Calculated properties

According to MACE-MPA-0 (machine-learned potential), the (110) surface of ordered Hf0.5Ti0.5GeSi in F222 (film 6.5 angstroms in thickness) has a specific surface energy of 1.5 J m⁻².

According to RPBE, the (100) surface of ordered LiBiSe1.5S0.5 in Imm2 (film 11.2 angstroms in thickness) has an ionization potential of 4.7 eV.